First-principles data

When HgSb2 in P-3m1 is calculated with PBEsol, the mean density of states in a window of roughly ±0.2 eV centred on E_F is 0.348 states/eV per atom and the ⟨v_F⟩ is 9.522 10⁵ m/s.

When MoTi2C in Cmcm, orthorhombic is calculated with PBEsol, the mean density of states in a window of roughly ±0.2 eV centred on E_F is 0.699 states/eV per atom.

When FeNi in Pm-3m is calculated with r2SCAN, the mean density of states in a window of roughly ±0.2 eV centred on E_F is 1.257 states/eV per atom, the ⟨v_F⟩ is 3.235 10⁵ m/s, the spin polarization around the Fermi energy is -78.12 % and the largest local magnetic moment (spin contribution) is 3.046 μB. As measured, Fe0.5Ni0.5 (alloy, Fm-3m) has an ordered moment of 2.6 μB (for Fe, neutron diffraction and magnetometry).

We ran SCAN on YRh2InGe in P4/nmm, tetragonal and found that its mean density of states in a window of roughly ±0.2 eV centred on E_F is 0.506 states/eV per atom.

We ran LDA on Zr3Ti3CoSeS in P-6, hexagonal and found that its mean density of states in a window of roughly ±0.2 eV centred on E_F is 0.748 states/eV per atom.

We ran PBEsol on VCo5Cu2 in I4/mmm, tetragonal (remark: doubtful) and found that its mean density of states in a window of roughly ±0.2 eV centred on E_F is 1.338 states/eV per atom, its spin polarization around the Fermi energy is -51.57 % and its largest local magnetic moment (spin contribution) is 1.136 μB.

When TaMo8 in I4/mmm, tetragonal (P = 3 GPa) is calculated with r2SCAN (remark: doubtful: the k-mesh, or the interpolation on it, may be too coarse), the mean density of states in a window of roughly ±0.2 eV centred on E_F is 0.515 states/eV per atom.

When Sr2HfNbS6 in P4/mmm, tetragonal is calculated with LDA, the mean density of states in a window of roughly ±0.2 eV centred on E_F is 0.230 states/eV per atom.

When PdInF6 in P-1, triclinic (-2.4% [100] uniaxial strain) is calculated with AM05 (remark: doubtful: the average over energy may be far from the value at the Fermi level itself, and can even change the other way), the mean density of states in a window of roughly ±0.2 eV centred on E_F is 0.607 states/eV per atom.

We ran r2SCAN on NiCo2CuSn4 in C2/m, monoclinic and found that its mean density of states in a window of roughly ±0.2 eV centred on E_F is 0.579 states/eV per atom.

We ran HSE06 on ScCuPb in P63mc and found that its mean density of states in a window of roughly ±0.2 eV centred on E_F is 0.140 states/eV per atom.

When SnHfS3Te in P3m1, trigonal is calculated with rev-vdW-DF2, the mean density of states in a window of roughly ±0.2 eV centred on E_F is 0.307 states/eV per atom.

We ran r2SCAN on V4CuNi3 in Fmm2, orthorhombic and found that its mean density of states in a window of roughly ±0.2 eV centred on E_F is 1.088 states/eV per atom.

When WP2 in Cmc21 (+2.4% shear strain between [100] and [001]) is calculated with vdW-DF-cx, the mean density of states in a window of roughly ±0.2 eV centred on E_F is 0.178 states/eV per atom.

When GaIn2AlN4 in P4/mmm, tetragonal (at the lattice parameters of ScIn2AlN4) is calculated with HSE06, the mean density of states in a window of roughly ±0.2 eV centred on E_F is 0.026 states/eV per atom.

We ran MS-PBEl on BaSrRu2O6 in Imm2, orthorhombic (+0.75% [001] uniaxial strain) and found that its mean density of states in a window of roughly ±0.2 eV centred on E_F is 0.245 states/eV per atom, its spin polarization around the Fermi energy is -87.78 % and its largest local magnetic moment (spin contribution) is 1.376 μB.

We ran LDA on LiMgLa2Ru2Si4 in C222, orthorhombic (-1.5% (001) biaxial strain) and found that its mean density of states in a window of roughly ±0.2 eV centred on E_F is 0.732 states/eV per atom.

We ran PBEsol on VPt2SSe5 in P3m1, trigonal and found that its mean density of states in a window of roughly ±0.2 eV centred on E_F is 0.391 states/eV per atom, its spin polarization around the Fermi energy is 65.59 % and its largest local magnetic moment (spin contribution) is 1.850 μB.

When Po3P2 in R-3m, rhombohedral is calculated with LDA, the mean density of states in a window of roughly ±0.2 eV centred on E_F is 0.162 states/eV per atom.

When Co7Sn in Fm-3m, cubic is calculated with PBEsol, the mean density of states in a window of roughly ±0.2 eV centred on E_F is 1.343 states/eV per atom, the spin polarization around the Fermi energy is -70.70 % and the largest local magnetic moment (spin contribution) is 1.797 μB.

When AgCu2 in Cmcm, orthorhombic is calculated with r2SCAN+rVV10, the mean density of states in a window of roughly ±0.2 eV centred on E_F is 0.290 states/eV per atom.

We ran PBEsol on Ti3Co5Al2 in P4/mmm, tetragonal and found that its mean density of states in a window of roughly ±0.2 eV centred on E_F is 0.755 states/eV per atom, its spin polarization around the Fermi energy is 12.46 % and its largest local magnetic moment (spin contribution) is 0.932 μB.

When Hf4ScGaN2 in P-6m2, hexagonal is calculated with LDA, the mean density of states in a window of roughly ±0.2 eV centred on E_F is 0.590 states/eV per atom.

We ran rSCAN on LiPd2Sb in Fm-3m and found that its mean density of states in a window of roughly ±0.2 eV centred on E_F is 0.381 states/eV per atom and its ⟨v_F⟩ is 8.601 10⁵ m/s.

When Pt3Cu4 in R3m, rhombohedral (+3% (10-10) biaxial strain) is calculated with PBEsol, the mean density of states in a window of roughly ±0.2 eV centred on E_F is 0.525 states/eV per atom, the energy difference ΔE with respect to the unstrained lattice is 24.12 meV atom⁻¹ and the half-trace of the in-plane stress tensor (compression negative) is 9.322 GPa.

We ran PBEsol+SOC on Zr2MnIr2NiAl2 in P-4m2, tetragonal and found that its mean density of states in a window of roughly ±0.2 eV centred on E_F is 0.531 states/eV per atom.

We ran OFR2 on Sc2TiNbGe2 in P-4m2 (+1.5% biaxial strain in the (001) plane) and found that its mean density of states in a window of roughly ±0.2 eV centred on E_F is 0.712 states/eV per atom.

We ran HSE06 on ruthenium monoboride in P-6m2, hexagonal (+1.6% [11-20] uniaxial strain) and found that its mean density of states in a window of roughly ±0.2 eV centred on E_F is 0.195 states/eV per atom and its ⟨v_F⟩ is 9.343 10⁵ m/s.

When HfTaSi in P-62m (on the lattice of HfMoSi) is calculated with LDA, the mean density of states in a window of roughly ±0.2 eV centred on E_F is 0.884 states/eV per atom.

We ran N12-SX on B2 CoGa in Pm-3m, cubic and found that its mean density of states in a window of roughly ±0.2 eV centred on E_F is 0.260 states/eV per atom and its ⟨v_F⟩ is 4.154 10⁵ m/s.

When nickel trialuminide in Pmmm, orthorhombic (+1.6% (001) biaxial strain) is calculated with SCAN, the mean density of states in a window of roughly ±0.2 eV centred on E_F is 0.371 states/eV per atom, the ⟨v_F⟩ is 7.956 10⁵ m/s and the half-trace of the in-plane stress tensor (compression negative) is 0.961 GPa.

We ran TPSS on Ta5Mn4Co in P4/mmm (at 16 GPa) and found that its mean density of states in a window of roughly ±0.2 eV centred on E_F is 0.331 states/eV per atom, its spin polarization around the Fermi energy is 27.18 % and its largest local magnetic moment (spin contribution) is 1.278 μB.